Formula  Space group  Method  Remark  Mixing energy relative to CaRu2O6 and CaRu2S6 in the P-31m structure [meV/atom]
CaRu2SO5  Cm  SOGGA  doubtful: it includes the strain energy of another functional's geometry  72.83